First-principles data

r2SCAN on r2SCAN+rVV10 geometries run on clean NiSi(010) slab (Miller indices referred to the Pnma cell with b shortest), surface Ni atom (bonded to 4 Si, and to Ge of the adsorbate; 0.1 Å above the adsorbate-free surface's top heavy atom) beside reacted GeCl4 (split into Cl3Ge (on Ni and Si) and Cl (on Si)), surface coverage 0.89 nm⁻² (remark: the thin slab distorts; the surface is metastable, as it has a lower form; other products may be lower) finished: Q_Bader of Ni (ground state) = -0.53 e, atoms-in-molecules (AIM) charge on Ni with the core vacancy present and its charge counted = -0.14 e